{"compound": "trigonal As3 B4 In4 N4 P1", "space_group": "P3m1", "method": "LDA", "remark": "doubtful: it includes the strain energy of another functional's geometry", "E_mix (ref. InBNP and InBNAs, both P3m1) [meV per atom]": 0.112}